Simulation summary

Crystal	Case	Theory	Remark	Result
clean m-HfO2(001)	C atom (bonded to H and 2 C; one of 5 alike) of intact adsorbed aniline, coverage = 0.95/nm2	HSE06 ΔSCF on r²SCAN+rVV10 geometries	its lab check passed, but had no case like this; the surface is metastable, as it has a lower form	BE(C 1s) relative to E_vac of the surface prior to adsorption (single-line experimental calibration) 290.39 eV
Al2O3(0001) (α phase, clean surface)	C atom (bonded to H, 2 C and N; one of 2 alike) of intact adsorbed SiH3(NiPr2), coverage = 0.73/nm2	HSE06 ΔSCF on r²SCAN+rVV10 geometries	its lab check passed, but had no case like this; at best metastable, as a reacted form is lower	BE(C 1s) relative to E_vac of the surface prior to adsorption (single-line experimental calibration) 291.26 eV
dehydrated a-SiO2 surface carrying free OH groups (1.4 per nm²) alongside strained, exposed Si atoms	C atom (bonded to 3 C and Hf; one of 2 alike) of intact adsorbed Hf(MeCp)2Me(OMe), coverage = 0.69/nm2	PBEsol ΔSCF on r²SCAN+rVV10 geometries	its lab check passed, but had no case like this; one small patch, and a learned potential made the glass; the surface is metastable, as it has a lower form	BE(C 1s) relative to E_vac of the surface prior to adsorption (single-line experimental calibration) 289.84 eV
Ru(0001), with a quarter layer of O in hcp hollows (2×2)	C atom (bonded to H and 2 N; C-N 1.32 to 1.33 Å) of intact adsorbed 1,2,4-triazole, coverage 0.99 per nm²	RPBE ΔSCF on r²SCAN+rVV10 geometries	its lab check passed, but had no case like this	carbon 1s electron binding energy below the Fermi level after calibration against a single experimental peak 286.03 eV
TiN(100) (clean surface)	C atom (bonded to 2 H and 2 C; one of 2 alike) of intact adsorbed trimethyl(pyrrolidino)silane, coverage = 0.86/nm2	r²SCAN ΔSCF on r²SCAN+rVV10 geometries	its lab check passed, but had no case like this; the hole is probably overscreened in this small cell	carbon 1s electron binding energy below the Fermi level after calibration against a single experimental peak 286.54 eV
pristine Mo(110)	C atom (in C5H15N2Si; bonded to 3 H and N; C-N 1.47 Å; one of 2 alike) of reacted SiMe2(NMe2)2 (split into C5H15N2Si (on Mo) and CH3 (on Mo)), coverage = 0.89/nm2	r²SCAN ΔSCF on r²SCAN+rVV10 geometries	its lab check passed, but had no case like this; other products may be lower	carbon 1s electron binding energy below the Fermi level after calibration against a single experimental peak 285.76 eV
(0001) surface of β-Si3N4 with NH2 and NH coverages of 6.0 and 6.0 nm⁻²	C atom (bonded to O and 2 C) of intact adsorbed hexafluoroacetylacetone (enol), coverage = 0.67/nm2	HSE06 ΔSCF on r²SCAN+rVV10 geometries	its lab check passed, but had no case like this; at best metastable, as a reacted form is lower	BE(C 1s) relative to E_vac of the surface prior to adsorption (single-line experimental calibration) 290.34 eV
bare, unpassivated amorphous InGaZnO4	C atom (bonded to 2 H and 2 C) of intact adsorbed (3-dimethylaminopropyl)dimethylindium, coverage = 0.86/nm2	HSE06 ΔSCF on r²SCAN+rVV10 geometries	its lab check passed, but had no case like this; one small patch, and a learned potential made the glass; partly dissociated, with a bond stretched by over 18%; at best metastable, as a reacted form is lower	BE(C 1s) relative to E_vac of the surface prior to adsorption (single-line experimental calibration) 290.87 eV
Ir(111)-(2×2)-O (θ = 1/4, fcc sites)	C atom (bonded to 3 H and Pt; 4.3 Å above the adsorbate-free surface's top heavy atom; one of 2 alike) of intact adsorbed Pt(MeCp)Me3, coverage = 0.98/nm2	RPBE ΔSCF on r²SCAN+rVV10 geometries	its lab check passed, but had no case like this; a charge-transfer final state, so the main line may lie higher	carbon 1s electron binding energy below the Fermi level after calibration against a single experimental peak 284.06 eV
pristine Cu(111)	C atom (in C5MoO5; bonded to O and Mo; one of 3 alike) of the adsorbed product of the step Mo(CO)6 → Mo(CO)5* + CO*, coverage = 1.14/nm2	PBEsol ΔSCF on r²SCAN+rVV10 geometries	its lab check passed, but had no case like this; the product may have lower forms	carbon 1s electron binding energy below the Fermi level after calibration against a single experimental peak 286.07 eV
RuAl(110) (clean surface)	C atom (bonded to 2 H, C and S) of intact adsorbed BuSH, coverage = 1.00/nm2	RPBE ΔSCF on r²SCAN+rVV10 geometries	its lab check passed, but had no case like this; at best metastable, as a reacted form is lower	carbon 1s electron binding energy below the Fermi level after calibration against a single experimental peak 284.97 eV
Si(100)-(2×1), with one Cl on each dimer atom	C atom (bonded to 3 H and C) of intact adsorbed BuNH2, coverage 0.85 per nm²	PBEsol ΔSCF on r²SCAN+rVV10 geometries	-	BE(C 1s) relative to E_vac of the surface prior to adsorption (single-line experimental calibration) 290.38 eV